r²SCAN with HSE06 band edges run on β-Si3N4 (P63/m), Li on Si's site finished: lowest stable charge state = -3 e
DD-RSH-CAM run on cubic MgO (Fm-3m, #225), boron at an interstitial site (remark: a lower state may be missing; a charge may not be stable; this method missed its lab check) finished: lowest stable charge state = -3 e
HSE run on 2H-MoS2 (P63/mmc), Br on S's site (remark: a charge may not be stable; this method missed its lab check) finished: lowest stable charge state = -1 e
r²SCAN with HSE06 band edges run on rutile MgF2 (P4_2/mnm, #136), iron on the magnesium site (remark: a further charge may be stable; this method missed its lab check) finished: lowest stable charge state = -1 e
r²SCAN+rVV10 with HSE06 band edges run on h-BN (P6_3/mmc, #194), molybdenum at an interstitial site (remark: a lower state may be missing; a further charge may be stable; a charge may not be stable) finished: lowest stable charge state = -2 e
DD-RSH-CAM run on MgAl2O4 spinel, fluorine at an interstitial site (remark: a lower state may be missing; a further charge may be stable; this method missed its lab check) finished: lowest stable charge state = -1 e
r²SCAN with HSE06 band edges run on monoclinic Al7BN8 (Cm, #8), magnesium at an interstitial site, an ordered alloy (remark: a lower state may be missing; the guest may have taken a host atom's site; the carriers may be the host's own; a further charge may be stable) finished: lowest stable charge state = 0.00 e
DD-RSH-CAM run on ferroelectric LiNbO3 (R3c, #161), lanthanum on the lithium site (remark: a further charge may be stable) finished: lowest stable charge state = 0.00 e
DD-RSH-CAM run on orthorhombic Si2CN4 (Aea2, #41), fluorine at an interstitial site (remark: a lower state may be missing; this method missed its lab check) finished: lowest stable charge state = -1 e
HSE run on 2H-MoTe2 (P63/mmc), interstitial C (remark: a lower state may be missing; this method missed its lab check) finished: lowest stable charge state = 0.00 e
HSE run on CuAu-ordered Ga0.5Al0.5As, iridium on the aluminum site, an ordered alloy finished: lowest stable charge state = -1 e
HSE run on ZrO2 (Pca21), Ce on Zr's site (remark: a charge may not be stable; the carriers may be the host's own; not checked against measurements) finished: lowest stable charge state = -3 e